DFT results

crystal, symmetry, method, net magnetization [μ_B/atom]
HfS2Se2V, P2/m, DFT (LDA), 0.2